Task: estimate the BLYP result for the Rb2CoF4 (001) surface (space group I4/mmm, No. 139) (t_film = 20.5 Å) (remark: doubtful: it includes the strain energy of another functional's geometry).
Answer: surface energy 0.10 J/m2

Task: estimate the BEEF-vdW result for the FeRh5Ga4 (110) surface (space group P4/mmm, No. 123) (t_film = 4.2 Å) (remark: doubtful: it includes the strain energy of another functional's geometry).
Answer: surface energy 1.47 J/m2

Task: estimate the DFT-PBEsol result for the (11-20) surface of KClF6 (space group R-3) (3.7 Å film).
Answer: surface energy 0.07 J/m2

Task: estimate the PET-OMAD-S (machine-learned potential) result for the Ti3ZnN (10-10) surface (space group P63/mmc, No. 194) (t_film = 14.7 Å).
Answer: surface energy 1.73 J/m2

Task: estimate the DFT-PBEsol result for the Co3GaAl2 (110) surface (space group P4/mmm, No. 123) (t_film = 8.0 Å).
Answer: surface energy 2.20 J/m2

Q: What does MACE-MPA-0 (machine-learned potential) give for the (010) surface of HfZr2TiN2 (space group Amm2) (11.4 Å film)?
A: The surface energy is 1.99 J/m2.

Task: estimate the DFT-r2SCAN result for the Ti4Rh5Al (101) surface (space group P4/mmm, No. 123) (t_film = 8.6 Å).
Answer: surface energy 2.42 J/m2

Task: estimate the DFT-r2SCAN result for the KAuCl2 (11-20) surface (space group P63/mmc, No. 194) (t_film = 5.0 Å).
Answer: surface energy 0.11 J/m2